First-principles data

Crystal; Case; Functional; Remark; Initial-state ΔBE(In 1s) vs. the In mean in the defect-free film [eV]; Initial-state In 1s core-level binding energy shift relative to the same atom in the defect-free structure [eV]
amorphous phase of In-Ga-Zn-O with 1:3:6 cation stoichiometry; "In atom (bonded to 5 O; 2.79 Å from the defect) at interstitial H (charge +1; as a hydroxyl; nearest metals Zn at 2.5 Å, In at 2.5 Å, Zn at 2.8 Å, In at 2.8 Å and Zn at 2.8 Å)"; r²SCAN; "not checked against measurements; a learned potential made the glass; without the cell's charged background, about 0.2 eV higher per unit of positive charge; with the core hole its sign may differ"; 0.34; 0.18